| Compound | Symmetry | Functional | Permittivity at 633 nm (ε1) | Permittivity at 633 nm (ε2) |
|---|---|---|---|---|
| Ti₂CN | P4/mmm | r2SCAN | 2.4 | 6.9 |
| RhLa₂S | Cmcm | r²SCAN+rVV10 | 0.31 | 12 |